According to r²SCAN, Al-substituted R3m InGaZnO4 (In-site fraction 6.25%, dopant density 7.7×10²⁰ cm⁻³) (crystal with Ga and Zn in separate layers, periodic array of neutral dopants, at the undoped r2SCAN lattice) (remark: not checked against measurements) has a mean lattice strain Δa/a on cell relaxation of -0.287 %, a (c − c₀)/c₀ expected on cell optimisation of -0.073 %, an eigenstrain perpendicular to the c axis of -0.393 %, a (Δa/a)/N_dopant of -3.74 Å³ and a computed change in Eg due only to the lattice strain from the dopants of 0.028 eV.
At the r²SCAN level, Si3Ge:Te (P-4m2, 12.5% of Ge sites, [Te] = 1.5×10²¹ cm⁻³) (ordered alloy, periodic array of neutral dopants, at the undoped r2SCAN lattice) (remark: not checked against measurements; rough, as the carriers share unlike valleys) shows a mean lattice strain Δa/a on cell relaxation of 0.450 %, a (c − c₀)/c₀ expected on cell optimisation of 0.680 %, an eigenstrain perpendicular to the c axis of 0.335 %, a (Δa/a)/N_dopant of 2.99 Å³ and a computed change in Eg due only to the lattice strain from the dopants of 0.013 eV.